Simulation summary

* wurtzite gallium nitride (P6₃mc), scandium–sulfur defect pair (Sc_Ga–S_N), q = +1, C3v: RPBE at r2SCAN's lattice interatomic distance d_S–Ga from the defect S, averaged over 3 adjacent Ga atoms 2.249 Å
* HZO (Pc), gallium–carbon defect pair (Ga_Hf–C_O), ordered alloy, lowest-energy configuration for each charge state: r2SCAN (remark: not checked against measurements) lowest of the three principal elastic dipole components, charge +1, Fermi level pinned to the VBM (positive = lattice dilation) -1.9 eV, P2 (principal elastic dipole components ordered P1 ≤ P2 ≤ P3, positive = expansive), q = +1, EF = E_VBM 5.1 eV, largest principal value of the elastic dipole tensor in charge state +1 with the Fermi level at the VBM (positive for lattice expansion) 9.9 eV
* Ge-substituted cubic SrTiO₃ (Pm-3m) ([Ge] = 2.1×10²¹ cm⁻³, 12.5% of Ti sites), without spin-orbit coupling, periodic arrangement of neutral dopant atoms, undoped bulk r2SCAN cell dimensions: LAK on r2SCAN geometries (remark: not checked against measurements) doped-to-undoped conduction band velocity ratio at the filling level for one electron per dopant, corrected for supercell band folding 0.96, unfolded conduction band (CB) weight at the Fermi level for an electron density equal to the dopant density 87 %, Ge-derived fraction of the conduction band (CB) at the nominal Fermi level for one electron per impurity 0.1 %, CB weight on replaced host atom (undoped, at EF for n = N_dopant) 12 %
* R3m InGaZnO₄ with Hf substituted for 4% of the In atoms (4.9×10²⁰ cm⁻³), Ga and Zn in different layers, q = 0 dopant with periodic images, r2SCAN lattice of the undoped host, site point group 3m, no SOC: r2SCAN (remark: not checked against measurements; another form is close in energy, and other methods may prefer it) average energy above the valence band maximum of the Hf d level in the conduction band 5.01 eV, lower edge of the resonant Hf d level in the CB with respect to the VBM 4.82 eV, top of the Hf d states in the conduction band, measured from the valence band maximum 5.40 eV, occupied fraction of the conduction-band hafnium d level 0.0 %, Hf character of the Hf d level in the conduction band 34 %
* As at the Al site near the cation-terminated In₀.₅Ga₀.₅As(001) interface with Al₂O₃ on top, 1.5 Å into the amorphous Al2O3 from interface 1, the upper cation-terminated (001) face of In0.5Ga0.5As against Al2O3, at a site bonded to 4 O, Fermi level at the VBM of In0.5Ga0.5As, against grey As and fcc Al: r2SCAN (remark: one site in one model; includes a wider rearrangement of the stack; not converged with the cell's size; not checked against measurements) formation energy, charge state -2 6.66 eV
* gaseous Ni(PH3), name: (phosphine)nickel: r2SCAN-D4//ωB97X-D3(BJ) (remark: not checked against measurements; the double hybrid and the other functionals disagree; another form is lower in this method; this method's vertical and adiabatic electronic energies are in an impossible order, so at least one is poor) adiabatic electron affinity (anion is a weakly bound complex of fragments) 0.07 eV
* a-InGaZnO (In:Ga:Zn = 1:4:1), Ga atom (bonded to 4 O; 3.98 Å from the defect) at an O vacancy (charge 0; the missing O was bonded to 2 Ga and 1 Zn; nearest metals Ga at 1.5 Å, Ga at 1.6 Å, Zn at 2.2 Å, Zn at 3.6 Å and Zn at 3.6 Å): LAK on r2SCAN geometries (remark: such values missed their lab check; a learned potential made the glass) ⁷¹Ga quadrupole coupling constant (C_Q) -26.2 MHz
* penetration of atomic carbon into the silicon-terminated (021) surface of ZrSi₂, axes c < a < b, 1.6 C atoms/nm², from its most stable site up to 2.58 Å deep to that 2.58 to 5.16 Å deep: RPBE on rescaled rev-vdW-DF2 geometries (remark: not checked against measurements; a host atom moved far off its site) effective barrier for the overall process, ZPE not included 2.22 eV
* amorphous In-Zn-O with In:Zn = 1:5, Zn atom (bonded to 4 O at 1.92 to 2.08 Å), melt-quench model no. 3, without defects: r2SCAN with semicore states (remark: such values missed their lab check; a learned potential made the glass) ⁶⁷Zn quadrupolar coupling constant C_Q 21.7 MHz
* gaseous TaFCl2, name: dichlorofluorotantalum: binary-encounter-Bethe (BEB) theory on G0W0 levels//ωB97X-D3(BJ) (remark: not checked against measurements; a ground state's spin is unsure; spin-contaminated) maximum total electron-impact ionization cross section 12.7 Å², electron energy at the peak of the ionisation cross section 72 eV
* TS for inward diffusion of B at Sc-terminated ScSi(010), axes c < a < b, 1.7 B atoms/nm², between its most stable site up to 2.15 Å deep and that 2.15 to 4.3 Å deep: rev-vdW-DF2 (remark: run without spin, though it may be magnetic; the saddle leads to a state with a displaced host atom) frozen-host vibration frequency of the boron atom for the softer of its two modes transverse to the path 582 cm⁻¹, vibrational wavenumber of B in the frozen host (upper of two modes normal to the path) 798 cm⁻¹
* Ge(100)-(2×1) saturated with coadsorbed OH and H (one of each per dimer, OH in a same-side arrangement along the row), etch step (*Ge)2(*GeH)Ge(OH) + HF(g) → (*Ge)(*GeH)GeF(OH) + *GeH (HF breaking the Ge-Ge back bond), at the Ge whose 2.44 Å bond ruptures, initially bound to O at 1.80 Å and to Ge at 2.44, 2.45 and 2.52 Å, lateral cell area 1.28 nm²: RPBE//r2SCAN+rVV10 (remark: not checked against measurements) E_ads of the reactant (negative if bound) -0.45 eV, reaction energy ΔEr (product relative to isolated reactants) 0.37 eV